crystal  symmetry  method  DOS at E_F [per eV per atom]
As2Nb2Sr  #139  DFT (r2SCAN)  0.39